compound  symmetry  functional  volume [Å³ per atom]
SnGeO4  I41md  PET-OMAD-S+D3(BJ) (machine-learned potential)  10.7